Simulation summary

Task: estimate the r²SCAN result for an O atom (bonded to 2 In and 1 Ga; 2.73 Å from the defect) at an O vacancy holding two H (charge 0; as two H on metals; the missing O was bonded to 1 In, 1 Ga and 1 Zn; nearest metals Ga at 2.0 Å, Zn at 2.2 Å, In at 2.2 Å, Ga at 3.0 Å and Zn at 3.7 Å) in a-InGaZnO4 at a low density of 4.75 g/cm³ (remark: not checked against measurements; a learned potential made the glass; with the core hole its sign may differ).
Answer: initial-state O 1s binding-energy shift (relative to its element's mean in the defect-free film) -0.07 eV and initial-state O 1s binding-energy shift (relative to the same atom without the defect) 0.04 eV